{"compound": "amorphous InGaZnO4 with a low mass density of 4.75 g cm⁻³", "system": "In atom (neighbours O at 2.13, 2.14, 2.17 and 2.33 Å; H at 1.74 Å; nearest metal Zn at 2.87 Å; 1.74 Å from the defect) at interstitial H (charge -1; as H on metal; nearest metals In at 1.7 Å, In at 3.0 Å, Ga at 3.2 Å, In at 3.3 Å and Zn at 3.6 Å)", "method": "LAK ΔSCF on r2SCAN geometries", "remark": "not checked against measurements; a learned potential made the glass; usually not the lowest form at this charge; without the cell's charged background, about 0.2 eV higher per unit of positive charge", "XPS chemical shift ΔEb of the In 3d level relative to its mean in the defect-free film [eV]": -0.36}